## Mg4AlSbTe4 [I-4]
r2SCAN+rVV10 results
shear modulus: 14 GPa
Young's modulus: 39 GPa

## 1T-HfS2 [P-3m1]
r2SCAN+D4 results
bulk modulus: 34 GPa
observed: bulk modulus = 31.9 GPa

## trigonal Ti₁₅S₂₈ [P312, trigonal]
r2SCAN+rVV10 results
volume: 20 Å³ per atom

## Hf3N4 [I4/mmm], (100) surface
RPBE results
adsorption energy of O by RPBE: 0.71 eV

## MgCo8CdB8 [P21/m]
DFT-r2SCAN results
density: 7.20 g/cm³
energy above competing phases: 47 meV/atom
cohesive energy: 5.23 eV/atom
states at Fermi level: 0.24 per eV per atom

## Ca2Mo3O8 [P-1], (001) surface
r2SCAN+U+rVV10 results
surface energy: 1.1 J/m²

## hexagonal Nb₃C₂As [P6₃/mmc, hexagonal]
DFT-r2SCAN results
bulk modulus: 223 GPa

## triclinic NiGa₁₆TiSn₆O₄₀(101) [P1, triclinic], spin polarization neglected
DFT-r2SCAN results
surface energy: 1.1 J/m²